According to HSE06, the rhombohedral Au$_{6}$AgSn$_{8}$(0001) surface [No. 148] (12.5 Å thick layer) has a N(E) within ~0.2 eV of E$_{F}$ of 0.392 states/eV per atom.
At the HSE06 level, a (110) slab of Ti$_{4}$MnIr (ca. 8 Å thick, outermost iridium exchanged for platinum) shows a work function Φ of 4.26 eV.
According to HSE06, the rhombohedral SrNiAl$_{2}$(11$\bar{2}$0) surface [No. 160] (8.4 Å thick layer) (remark: doubtful: it includes the strain energy of another functional's geometry) has a surface energy of 1.01 J m⁻².
According to SCAN, Ba2C2Cl [C2/c] (remark: doubtful: it includes the strain energy of another functional's geometry) has a ΔH$_{f}$ of -1.02 eV atom⁻¹.
According to r2SCAN, the neutral Se vacancy (site 4 of 5) in rhombohedral Zn$_{8}$S$_{3}$Se$_{5}$ [No. 160] (supercell size: 48 atoms, reference: pure elements) has a defect formation enthalpy ΔH$_{f}$ of 3.81 eV.
According to r2SCAN, vanadium substituting for Ti in tetragonal TiNb$_{2}$Ga$_{4}$ [No. 139] (substitution level 1/4) has a N(E) within ~0.4 eV of E$_{F}$ of 0.404 states/eV per atom, a spin polarization near the Fermi level of 7.07 %, a net spin magnetization integrated over the cell of 1.436 μ_B and a largest local magnetic moment (spin contribution) of 2.393 μ_B.
At the r2SCAN+D3(BJ) level, a 2D sheet of triclinic WReS$_{4}$ [No. 2] (2-layer) shows an electron affinity of 5.76 eV.
At the HSE06 level, the hexagonal Au$_{3}$Ag$_{2}$In$_{3}$(10$\bar{1}$1) surface [No. 193] (11.0 Å thick layer) shows a work function Φ of 4.31 eV.
According to r2SCAN50, a neutral Mo self-interstitial in MoO$_{4}$P [Cmcm] (supercell size: 48 atoms) (remark: not the ground state; doubtful) has a calculated largest E$_{g}$ near the Fermi energy of 2.670 eV, a calculated energy gap between occupied and unoccupied states of 2.670 eV, a net spin magnetization integrated over the cell of 18 μ_B and a largest local magnetic moment (spin contribution) of 2.946 μ_B.
According to HISS, a 2D sheet of orthorhombic SnTeS$_{4}$ [No. 31] (4-layer) has a calculated VBM–CBM gap of 1.48 eV.
At the r2SCAN level, a 2D sheet of SbSe$_{2}$ shows a work function Φ of 5.39 eV.
At the HSE06 level, neutral interstitial H in monoclinic Ga$_{7}$AlP$_{8}$ [No. 6] (supercell size: 32 atoms, reference: pure elements) (remark: doubtful: it includes the strain energy of another functional's geometry) shows a defect formation enthalpy ΔH$_{f}$ of 2.14 eV.